First-principles data

* an isolated pair of neutral S and Ag atoms, lowest electronic state found, classical scattering by the repulsive part of the potential, S striking Ag at rest, by laboratory energy: scalar-relativistic r2SCAN (remark: not checked against measurements) nuclear stopping cross section (at 130 eV) 171 eV Å², nuclear stopping cross section (at 389 eV) 323 eV Å², nuclear stopping cross section (at 1297 eV) 573 eV Å², nuclear stopping cross section (at 3892 eV) 832 eV Å²
* isolated system of one neutral potassium atom and one neutral molybdenum atom, lowest-energy state found, classical scattering from the repulsive branch, Mo incident on K at rest, as a function of laboratory energy: scalar-relativistic r2SCAN (remark: not checked against measurements) nuclear stopping cross section (at 345 eV) 579 eV Å², nuclear stopping cross section (at 1036 eV) 1050 eV Å², nuclear stopping cross section (at 3454 eV) 1820 eV Å², nuclear stopping cross section (at 10362 eV) 2650 eV Å²
* isolated system of one neutral potassium atom and one neutral strontium atom, lowest-energy state found, classical scattering from the repulsive branch, K incident on Sr at rest, as a function of laboratory energy: scalar-relativistic r2SCAN (remark: not checked against measurements) nuclear stopping cross section (at 145 eV) 279 eV Å², nuclear stopping cross section (at 434 eV) 477 eV Å², nuclear stopping cross section (at 1446 eV) 764 eV Å², nuclear stopping cross section (at 4339 eV) 1100 eV Å²
* isolated system of one neutral ruthenium atom and one neutral osmium atom, lowest-energy state found, classical scattering from the repulsive branch, Ru incident on Os at rest, as a function of laboratory energy: scalar-relativistic r2SCAN (remark: not checked against measurements) nuclear stopping cross section (at 153 eV) 330 eV Å², nuclear stopping cross section (at 459 eV) 682 eV Å², nuclear stopping cross section (at 1531 eV) 1370 eV Å², nuclear stopping cross section (at 4594 eV) 2330 eV Å²
* isolated system of one neutral bromine atom and one neutral technetium atom, lowest-energy state found, classical scattering from the repulsive branch, Br incident on Tc at rest, as a function of laboratory energy: scalar-relativistic r2SCAN (remark: not checked against measurements) nuclear stopping cross section (at 182 eV) 416 eV Å², nuclear stopping cross section (at 545 eV) 796 eV Å², nuclear stopping cross section (at 1816 eV) 1430 eV Å², nuclear stopping cross section (at 5448 eV) 2250 eV Å²
* an isolated pair of neutral B and Ta atoms, lowest electronic state found, classical scattering by the repulsive part of the potential, B striking Ta at rest, by laboratory energy: scalar-relativistic r2SCAN (remark: not checked against measurements) nuclear stopping cross section (at 106 eV) 28.0 eV Å², nuclear stopping cross section (at 318 eV) 49.3 eV Å², nuclear stopping cross section (at 1060 eV) 79.3 eV Å², nuclear stopping cross section (at 3179 eV) 109 eV Å²
* isolated system of one neutral aluminum atom and one neutral rhenium atom, lowest-energy state found, classical scattering from the repulsive branch, Al incident on Re at rest, as a function of laboratory energy: scalar-relativistic r2SCAN (remark: not checked against measurements) nuclear stopping cross section (at 114 eV) 98.4 eV Å², nuclear stopping cross section (at 343 eV) 179 eV Å², nuclear stopping cross section (at 1145 eV) 308 eV Å², nuclear stopping cross section (at 3435 eV) 467 eV Å²
* isolated system of one neutral gallium atom and one neutral tantalum atom, lowest-energy state found, classical scattering from the repulsive branch, Ga incident on Ta at rest, as a function of laboratory energy: scalar-relativistic r2SCAN (remark: not checked against measurements) nuclear stopping cross section (at 139 eV) 248 eV Å², nuclear stopping cross section (at 416 eV) 476 eV Å², nuclear stopping cross section (at 1385 eV) 906 eV Å², nuclear stopping cross section (at 4156 eV) 1530 eV Å²
* isolated system of one neutral helium atom and one neutral arsenic atom, lowest-energy state found, classical scattering from the repulsive branch, As incident on He at rest, as a function of laboratory energy: scalar-relativistic r2SCAN (remark: not checked against measurements) nuclear stopping cross section (at 1972 eV) 260 eV Å², nuclear stopping cross section (at 5915 eV) 375 eV Å², nuclear stopping cross section (at 19718 eV) 468 eV Å², nuclear stopping cross section (at 59155 eV) 508 eV Å²
* an isolated pair of neutral Mo and Sb atoms, lowest electronic state found, classical scattering by the repulsive part of the potential, Sb striking Mo at rest, by laboratory energy: scalar-relativistic r2SCAN (remark: not checked against measurements) nuclear stopping cross section (at 227 eV) 614 eV Å², nuclear stopping cross section (at 681 eV) 1150 eV Å², nuclear stopping cross section (at 2269 eV) 2110 eV Å², nuclear stopping cross section (at 6807 eV) 3450 eV Å²
* isolated system of one neutral beryllium atom and one neutral yttrium atom, lowest-energy state found, classical scattering from the repulsive branch, Be incident on Y at rest, as a function of laboratory energy: scalar-relativistic r2SCAN (remark: not checked against measurements) nuclear stopping cross section (at 110 eV) 43.3 eV Å², nuclear stopping cross section (at 330 eV) 67.2 eV Å², nuclear stopping cross section (at 1101 eV) 96.1 eV Å², nuclear stopping cross section (at 3304 eV) 112 eV Å²
* isolated system of one neutral manganese atom and one neutral antimony atom, lowest-energy state found, classical scattering from the repulsive branch, Sb incident on Mn at rest, as a function of laboratory energy: scalar-relativistic r2SCAN (remark: not checked against measurements) nuclear stopping cross section (at 322 eV) 627 eV Å², nuclear stopping cross section (at 965 eV) 1160 eV Å², nuclear stopping cross section (at 3216 eV) 2030 eV Å², nuclear stopping cross section (at 9649 eV) 3210 eV Å²